Calculated properties

Compound	Symmetry	Case	Method	Remark	Result
cobalt monosilicide (CoSi)	P2_13	V_Si–N complex, N uptake from NH3 with H2 evolution, at a site bordered by 3 Co, counting the cost of creating the vacancy by moving one Si to its elemental phase	r²SCAN+rVV10 on rescaled r²SCAN geometries	not checked against measurements	solution energy (without zero-point energy) 4.91 eV; solution energy (with zero-point energy from r2SCAN) 4.48 eV
PtAl2	Fm-3m	Ca on Al's site	PBEsol on r²SCAN geometries	not checked against measurements	solution energy (against bulk Ca and bulk Al) 1.11 eV
divanadium nitride (V2N)	P-31m	V_N–B complex, most stable of the inequivalent N sites, B next to 6 V, N vacancy formation counted, references α-rhombohedral B and pure N	r²SCAN+rVV10 on rescaled r²SCAN geometries	not checked against measurements	solution energy (without zero-point energy) 2.34 eV
added Sn atom in a-Ta2O5	-	+4 charge state, Fermi level at the middle of the gap, averaged over supercells using the most stable site in each	PBEsol on r²SCAN geometries	not checked against measurements; a learned potential made the glass	solution energy (against bulk Sn) -0.44 eV; solution energy (against a free Sn atom) -4.01 eV
copper dialuminide (CuAl2)	I4/mcm	substitutional La impurity at the Al site	PBEsol on r²SCAN geometries	not checked against measurements	solution energy (against bulk La and bulk Al) 0.13 eV
trimolybdenum silicide (Mo3Si)	Pm-3n	V_Mo–P complex, relative to the vacancy-free host, P adjacent to 6 Mo and 3 Si, PH3 as P source and H2 as by-product, pure Mo as reservoir for the removed Mo	RPBE on rescaled r²SCAN geometries	not checked against measurements	solution energy (without zero-point energy) 1.36 eV; solution energy (with zero-point energy from r2SCAN) 1.18 eV
Mo2N	I41/amd	interstitial Cr	r²SCAN	not checked against measurements; the host's order may not be its lowest; the perfect host can distort, which makes this less sure; the ideal crystal is unstable in this method	solution energy (against bulk Cr) 4.54 eV
Ru-Al compound Ru2Al3	I4/mmm	V_Al–S complex, symmetry-distinct Al site of lowest energy, 4 S–Ru and 5 S–Al contacts, vacancy creation included, S via conversion of H2S to H2, elemental Al reservoir	r²SCAN+rVV10 on rescaled r²SCAN geometries	not checked against measurements	solution energy (without zero-point energy) 0.85 eV; solution energy (with zero-point energy from r2SCAN) 0.77 eV
tantalum nitride (TaN)	P-62m	Fe in an interstitial position	PBEsol on r²SCAN geometries	not checked against measurements; may not be converged with the cell's size	solution energy (against bulk Fe) 5.97 eV
an extra Ag atom in silicon-rich hydrogenated amorphous silicon nitride (SiN:H) with 13% H	-	charge -1, Fermi level at mid-gap, mean over cells' lowest sites	HSE06 on r²SCAN geometries	not checked against measurements; the glass is a bond-switching model	solution energy (against a free Ag atom) -0.63 eV
one additional La atom in normal-density a-SiO2 (bond-switching model)	-	total cell charge 0, mean over cells of the lowest-energy site	PBEsol on r²SCAN geometries	not checked against measurements; the glass is a bond-switching model	solution energy (against bulk La) 0.62 eV; solution energy (against a free La atom) -4.12 eV
palladium silicide (Pd2Si)	P-62m	substitutional Na impurity at the Pd site, most favorable crystallographically distinct site, rich conditions limited only by the pure elements or spontaneous vacancies, no other intermetallics or compounds included	RPBE on r²SCAN geometries	not checked against measurements	solution energy (Pd-rich, Na from bulk Na) 0.98 eV; solution energy (Si-rich, Na from bulk Na) -0.01 eV